{"compound": "AlAs (aluminium arsenide)", "system": "carbon incorporated on the arsenic sublattice paired with tellurium incorporated on the arsenic sublattice (C_As–Te_As), charge 0, Cs symmetry", "method": "RPBE at r2SCAN's lattice", "remark": "further local modes may be missing", "mean distance from C to 4 Al neighbours (for the defect's C, 64-site cell, one k-point) [Å]": 2.016}
{"compound": "Si3H8* dissociation to SiH3SiH2SiH2* + H* on the Si-terminated (011) surface of MnP-type RhSi, axes ordered b < a < c, with a precoverage of 12.6 Si per nm²", "system": "1.58 nm² cell", "method": "harmonic transition-state theory on optB88-vdW//rev-vdW-DF2", "remark": "the same calculation in rev-vdW-DF2 missed its lab check on clean surfaces' barriers; the search may have missed a lower arrangement of the layer", "log10 of the forward rate constant in s⁻¹ (200 °C)": 8.3, "log10 of the forward rate constant in s⁻¹ (300 °C)": 8.9, "log10 of the forward rate constant in s⁻¹ (400 °C)": 9.3, "log10 of the backward rate constant in s⁻¹ (300 °C, per site at unit coverages)": 3.3, "log10 of the reaction probability per collision from the gas (300 °C)": -1.8}